DFT results

Formula	System	Theory	Remark	Result
Si-terminated (021) surface of C49-TiSi₂ (indexed with a < c < b) with a layer of adsorbed N atoms	lateral cell area: 1.36 nm²	optB88-vdW//rev-vdW-DF2	not checked against measurements; the surface itself rearranges	average formation energy per adsorbate at a coverage of 9.6 nm⁻², relative to gas-phase N₂ -1.06 eV
atomic phosphorus overlayer on the ruthenium (0001) surface	lateral cell area: 1.02 nm²	RPBE//rev-vdW-DF2	-	average formation energy per adsorbate at a coverage of 13.8 nm⁻², relative to gas-phase PH₃ and H₂ -0.96 eV; average formation energy per adsorbate at a coverage of 15.7 nm⁻², relative to gas-phase PH₃ and H₂ -0.74 eV
adlayer of MoCp on Mo(110)	lateral cell area: 1.75 nm²	optB88-vdW//rev-vdW-DF2	not checked against measurements; lies above a mixture of thinner and denser layers in rev-vdW-DF2	average formation energy per adsorbed species at 1.1 per square nanometre, referred to solid molybdenum and the gases CH₄ and H₂ 4.43 eV; average formation energy per adsorbed species at 2.3 per square nanometre, referred to solid molybdenum and the gases CH₄ and H₂ 4.46 eV